DFT results

Ti2Os4ZnSi (R-3m) was studied in DFT (r2SCAN), where its formation energy equals -0.46 eV atom⁻¹.
cesium magnesium zinc telluride (Cs2MgZn2Te4) (Ibam, orthorhombic) was studied in DFT (r2SCAN), where its volume per atom equals 36.4 Å^3/atom.
LiAlW2Si3N8 (Pm, monoclinic) was studied in DFT (r2SCAN), where its compression modulus equals 153 GPa.
Within r²SCAN+rVV10, Dy6MgSc2HfSe11S3 (P2/m) is found to have a majority-minus-minority spin polarisation of the current of 0.00 %, a root mean square Fermi velocity of 5.31 10⁵ m/s, a minimum directional plasma frequency of 0.26 eV, a ρλ product of 92.4 10⁻¹⁶ Ω m², a best-axis ρλ product of 31.7 10⁻¹⁶ Ω m² and a largest intraband plasma frequency of 2.89 eV.
Within r²SCANh, praseodymium neodymium tungsten nitride (PrNdW2N6) (Pc, monoclinic) (remark: 4f moments left out) is found to have a magnetic moment of 0.00 Bohr magnetons per atom.
strontium magnesium zinc oxide (SrMgZn2O4) (Cm, monoclinic) was studied in DFT (r2SCAN), where its density equals 4.66 g cm⁻³ and its E_coh equals 4.42 eV atom⁻¹.
the Hg-Tl compound HgTl3 (Pm-3m, cubic) was studied in r²SCAN, from the Fermi surface, where its average unscreened plasma frequency equals 8.71 eV.
AlCr(BO3)2 (R-3, rhombohedral) (temperature: 300, mass of: Al, mass: 52.0) was studied in Boltzmann equation in r²SCAN+U, with Al's mass set to 52 (remark: without scattering by spins), where its r2SCAN+U Boltzmann-transport lattice thermal conductivity κ_lat at 300 K, averaged over x, y and z, with the mass of one element artificially changed equals 34.57 W/(m K), its κL along the highest-κL direction with one element's mass modified (BTE, r²SCAN+U, 300 K) equals 36.13 W/(m K), its minimum over directions of the lattice thermal conductivity κl at 300 K from r2SCAN+U Boltzmann transport with mass substitution on one element equals 31.44 W/(m K), its lattice thermal conductivity anisotropy ratio κ_max/κ_min at 300 K (BTE, r2SCAN+U, one element's mass changed) equals 1.15, its directionally averaged lattice thermal conductivity of the isotopically pure crystal at 300 K from the Boltzmann transport equation using r²SCAN+U, with an altered atomic mass for one element equals 35.03 W/(m K) and its a-axis lattice thermal conductivity at 300 K (BTE, r2SCAN+U, atomic mass of one element modified) equals 36.13 W/(m K).